{"compound": "InBa4O", "system": "(001) film, film thickness ~9 Å, plane indexed on the ordered lattice, Sr replacing the outermost Ba atoms", "method": "r2SCAN meta-GGA", "density of electronic states g(E) within roughly 0.2 eV on either side of the Fermi level [states/eV per atom]": 0.878}
{"compound": "trigonal ZnCd2MgO4", "space_group": "P3m1, No. 156", "method": "HSE06 hybrid DFT", "calculated largest energy gap near the Fermi level [eV]": 1.117, "calculated HOMO-LUMO energy gap ΔEHL [eV]": 1.117}
{"compound": "tetragonal Co2BaGe2", "space_group": "I4/mmm, No. 139", "system": "Zn_Co, Zn doping level: 25%", "method": "SCAN+rVV10", "density of electronic states g(E) within roughly 0.4 eV on either side of the Fermi level [states/eV per atom]": 0.535, "spin polarization near EF [%]": 5.10, "net spin magnetic moment per cell [μB]": 2.817, "max. atomic spin moment ms [μB]": 1.526}
{"compound": "tetragonal Zr8C4O", "space_group": "P-4m2, No. 115", "system": "V_C[0] (site 3 of 3), 26-atom simulation cell", "method": "DFT (PBEsol)", "density of electronic states g(E) within roughly 0.4 eV on either side of the Fermi level [states/eV per atom]": 0.626}